SevenNet-0 (machine-learned potential) gives MgAc2O4 (space group I4/mmm) a bulk modulus B of 125 GPa.

SevenNet-l3i5 (machine-learned potential) predicts that Ni5AuAgIn5 (space group Cm) has a bulk modulus B of 103 GPa.

MACE-MPA-0 (machine-learned potential) gives HfZrGe2O8 (space group C2/m) a bulk modulus B of 195 GPa.

PBEsol gives Ca2Pd2Ag (space group C2/c) a bulk modulus B of 66 GPa.

PET-OMat-S (machine-learned potential) gives Cr2Co3Sn2 (space group R3m) a bulk modulus B of 122 GPa.

r2SCAN gives W3Pt (space group Pm-3n) (on the lattice of V3Pt) a bulk modulus B of 556 GPa.

PET-OMAD-S (machine-learned potential) predicts that ZnScAlTe4 (space group I-4) has a bulk modulus B of 25 GPa.

MACE-MPA-0 (machine-learned potential) predicts that Sc3Ni2Cu (space group P-3m1) has a bulk modulus B of 98 GPa.

PET-OMat-S (machine-learned potential) gives HfPd3Si4 (space group Pm) a bulk modulus B of 126 GPa.

PET-OMat-S (machine-learned potential) gives ScRh2NiB (space group P4/mmm) a bulk modulus B of 188 GPa.

MACE-MPA-0 (machine-learned potential) gives TiCuB (space group P-3m1) a bulk modulus B of 142 GPa.

MACE-MPA-0+D3(BJ) (machine-learned potential) predicts that P8Se11O (space group P1) has a bulk modulus B of 18 GPa.

MACE-MPA-0 (machine-learned potential) predicts that Ti3MoCo2Si3 (space group Amm2) has a bulk modulus B of 182 GPa.

PET-OMat-S (machine-learned potential) predicts that MgCoGe (space group P4/nmm) has a bulk modulus B of 89 GPa.

PET-OMat-S (machine-learned potential) gives NiAg4Al5 (space group P3m1) a bulk modulus B of 93 GPa.

BLYP gives V2WFe (space group Fm-3m) a bulk modulus B of 215 GPa.